Simulation summary

r2SCAN run on GaZr3O in Cmcm finished: centroid of the Zr-projected phonon DOS = 170 cm⁻¹, centroid of the Ga-projected phonon DOS = 176 cm⁻¹, centroid of the O-projected phonon DOS = 380 cm⁻¹
r2SCAN+rVV10 run on Sn2K2Se5 in C2/c finished: centroid of the K-projected phonon DOS = 101 cm⁻¹, centroid of the Sn-projected phonon DOS = 136 cm⁻¹, centroid of the Se-projected phonon DOS = 128 cm⁻¹
r2SCAN run on AlIrFeZr in F-43m finished: centroid of the Zr-projected phonon DOS = 220 cm⁻¹, centroid of the Fe-projected phonon DOS = 213 cm⁻¹, centroid of the Ir-projected phonon DOS = 138 cm⁻¹, centroid of the Al-projected phonon DOS = 292 cm⁻¹
r2SCAN run on Sc2P3N7 in P-421m finished: centroid of the Sc-projected phonon DOS = 242 cm⁻¹, centroid of the P-projected phonon DOS = 585 cm⁻¹, centroid of the N-projected phonon DOS = 639 cm⁻¹
r2SCAN+rVV10 run on ZnInGaTe2Se2 in P1 finished: centroid of the Zn-projected phonon DOS = 140 cm⁻¹, centroid of the In-projected phonon DOS = 122 cm⁻¹, centroid of the Ga-projected phonon DOS = 168 cm⁻¹, centroid of the Te-projected phonon DOS = 110 cm⁻¹, centroid of the Se-projected phonon DOS = 146 cm⁻¹
r2SCAN run on Ni2NdGe2 in I4/mmm finished: centroid of the Nd-projected phonon DOS = 109 cm⁻¹, centroid of the Ni-projected phonon DOS = 162 cm⁻¹, centroid of the Ge-projected phonon DOS = 176 cm⁻¹
r2SCAN+rVV10 run on ordered W0.75Mo0.25Se2 in P-6m2 finished: centroid of the W-projected phonon DOS = 168 cm⁻¹, centroid of the Mo-projected phonon DOS = 235 cm⁻¹, centroid of the Se-projected phonon DOS = 198 cm⁻¹
r2SCAN+U run on IrNiF6 in R-3 finished: centroid of the Ni-projected phonon DOS = 229 cm⁻¹, centroid of the Ir-projected phonon DOS = 197 cm⁻¹, centroid of the F-projected phonon DOS = 331 cm⁻¹